Computed values

HgZn₄STe₄ in Cm, No. 8, neutral native zinc interstitial, 30-atom cell, from the pure elements
functional: DFT-HSE06
remark: doubtful: it includes the strain energy of another functional's geometry
energy of formation: 1.71 eV

TiNiGe in P31m, neutral Ge vacancy (next to 3 Ni and 6 Ti), 27-atom cell, from the pure elements
functional: DFT-HSE06
remark: doubtful: it includes the strain energy of another functional's geometry
energy of formation: 3.78 eV